Computed values

Q: What does PBEsol give for TaNiGa2 in P4/mmm (remark: without LO-TO splitting)?
A: The top optical phonon is 254 cm-1.

Q: What does HSE06+D3 give for In2Al2STe3 in P3m1 (biaxially strained by -1% in the (0001) plane)?
A: The volume is 31.2 Å³/atom.

Task: estimate the AM05 result for Co2AgCu2In in P-6m2.
Answer: density of states within about 0.2 eV of the Fermi level 1.306 states/eV per atom, spin polarisation near the Fermi level -67.41 % and largest spin moment on one atom 1.610 μB

Q: What does LDA give for Hf4C2AsS in P-6m2 (remark: doubtful: it includes the strain energy of another functional's geometry)?
A: The energy of formation is -1.28 eV/atom.

Q: What does AK13 give for monoclinic CaGe2O5?
A: The mean electron mass is 0.44 m_e.

Q: What does r2SCAN give for orthorhombic PbZrO3?
A: The mean electron mass is 0.38 m_e.

Q: What does r2SCAN give for Sr3NiN2O in P4/mmm (biaxially strained by -0.75% in the (001) plane) (remark: doubtful)?
A: The mean electron mass is 2.93 m_e.

Q: What does r2SCAN give for CsScS2 in P6_3/mmc?
A: The mean electron mass is 0.57 m_e.